DFT results

With PBE+D3(BJ), we obtain for ZrSn2S6 (space group C2/m) an avg. interlayer spacing of 5.791 angstrom. With PBEsol, we obtain for an ordered AlP₀.₄As₀.₆(100) slab (space group Imm2, #44) (4.0 Å film) an average nearest-neighbor distance of 2.338 angstrom, a z_max − z_min of the slab's atomic positions of 2.764 angstrom and a separation of the closest pair of atoms of 2.296 angstrom. With PBEsol, we obtain for the (100) surface of Sr2HfZrO6 (space group I4/m) (8.6 Å film) an average nearest-neighbor distance of 2.107 angstrom, a z_max − z_min of the slab's atomic positions of 7.633 angstrom and a separation of the closest pair of atoms of 1.921 angstrom. Calculations on FeCoSi (space group P-3m1) (under -1.2% of biaxial strain in the (0001) plane (on the ordered crystal's own axes)) with PBEsol yield a density of states N(E) averaged over approximately EF ± 0.4 eV of 0.694 states/eV per atom, a near-EF spin polarization of -15.60 % and a largest single-site spin moment (m_max) of 2.604 μ_B. With r2SCAN, we obtain for a ZrNb₂CN₂(010) slab (space group Immm, #71) (6.7 Å film) a surface energy σ of 1.48 J m⁻². With r2SCAN, we obtain for a GdPt₃(111) slab (space group Pm3̄m, #221) (11.8 Å film) a theoretical band gap Eg of 0.00 eV. Calculations on the point defect v_{Ag}⁰ in Al₃Ag (space group Pm3̄m, #221) (32-atom cell, Al-rich) with PBE+D3(BJ) (remark: doubtful: it includes the strain energy of another functional's geometry) yield a defect formation energy of 1.02 eV. With EAM (force field), we obtain for Ta (space group Im-3m) a polycrystalline longitudinal sound velocity of 4.121 km/s, a S-wave velocity of the polycrystalline material of 2.022 km/s and a θD from elastic constants of 257.9 K. As measured, it has a longitudinal speed of sound of 4159 m/s, or 4.159 km/s (293 K), a transverse speed of sound of 2.039 km/s (300 K, Hill average of single-crystal elastic constants) and a Debye temperature of 240 K (bcc). Calculations on an Al₆P₃As₂Sb(100) slab (space group C2, #5) (6.0 Å film) with PBE yield an ionization potential of 5.20 eV. With PBEsol, we obtain for a TaW₂N₃(101̄0) slab (space group P6̄2m, #189) (12.9 Å film) (remark: doubtful) a density of states N(E) averaged over approximately EF ± 0.2 eV of 0.492 states/eV per atom. With PBE, we obtain for a sheet of BiSb3Se2S2Te2 a mixing energy relative to isostructural BiSb₃Se₄Te₂ and BiSb₃S₄Te₂ sheets of 4.901 meV per atom. Calculations on a sheet of PbBr2 with LDA yield a theoretical widest DOS gap near the Fermi level EF of 2.535 eV and a theoretical E_LUMO − E_HOMO of 2.535 eV.